Crystal; Space group; Theory; Result
MgTiIn2; No. 123; r2SCAN meta-GGA; "electrons per atom (filled shells, Ti 3d) 2.9; band centre from the Fermi level (filled shells, Ti 3d) -1.31 eV; electrons per atom (filled shells, In 5s) 1.2; band centre from the Fermi level (filled shells, In 5s) -5.96 eV; electrons per atom (filled shells, In 5p) 2.7; band centre from the Fermi level (filled shells, In 5p) -3.12 eV"
MgNiF5; No. 14; r²SCAN+U; "nearest neighbours (Ni–F) 1.76 Å; nearest neighbours (Mg–F) 1.95 Å"